1. trigonal Cd5HgZn2Te8 (P3m1): DD-PBE0 calculated energy gap 1.03 eV
2. monoclinic Al2SSe2 (Cc), +2% (010) biaxial strain, out-of-plane dimension fixed: HSE06 calculated energy gap 3.40 eV
3. CsCdBi (P4/nmm), +5.4% shear strain between [100] and [001]: LDA calculated energy gap 0.00 eV
4. tetragonal KNa2SbO4 (I-42m): HSE06 calculated energy gap 4.46 eV
5. monoclinic In2HfBr2I4 (C2/m): HSE06 calculated energy gap 2.82 eV
6. monoclinic BaAg2GeS2Te2 (C2): PBEsol+D3 calculated energy gap 0.19 eV
7. tetragonal La2Sc2Sn2N (I4/mmm): HSE06 calculated energy gap 0.00 eV
8. triclinic AgSO4 (P-1), -3% biaxial strain parallel to (010): HSE06 (remark: doubtful) calculated energy gap 1.34 eV